- orthorhombic TiSc2SrS6 [#62]: r²SCAN net magnetic moment 0.00 μB/atom
- orthorhombic CdMgNd2Fr2Po6 [#38]: r²SCANh (remark: 4f moments left out) net magnetic moment 0.00 μB/atom
- triclinic TiInO3 [#2]: r²SCAN+U (remark: the magnetic order is undecided) net magnetic moment 0.00 μB/atom
- CoPO4 [Pnma]: r²SCAN+U net magnetic moment 0.00 μB/atom
- orthorhombic Mn2Zn11Ba2As2Te6Se6 [#17]: r²SCAN+rVV10 net magnetic moment 0.00 μB/atom
- Li2Ti2VN5 [P-3m1]: r²SCAN net magnetic moment 0.00 μB/atom
- orthorhombic Al2GeSb2 [#44]: r²SCAN+rVV10 net magnetic moment 0.00 μB/atom
- tetragonal CuNiFe2Er2Tb2C4 [#115]: r²SCAN (remark: 4f moments left out) net magnetic moment 0.00 μB/atom
- rhombohedral ScGeS3 [#148]: r²SCAN+rVV10 net magnetic moment 0.00 μB/atom
- monoclinic Ag5H2F12 [#12]: r²SCAN net magnetic moment 0.00 μB/atom
- tetragonal ZnIr2Nb [#139]: r²SCAN net magnetic moment 0.00 μB/atom
- Cu3ScIr2O6 [P63/mcm]: r²SCAN net magnetic moment 0.00 μB/atom
- tetragonal BeSi2Sb2 [#82]: r²SCAN+rVV10 net magnetic moment 0.00 μB/atom
- triclinic MoTiNiO6 [#2]: r²SCAN+U net magnetic moment 0.00 μB/atom
- SrV3Sb4 [Fmmm]: PBEsol net magnetic moment 0.00 μB/atom
- tetragonal Al8Fe4Zr [#139]: r²SCAN net magnetic moment 0.50 μB/atom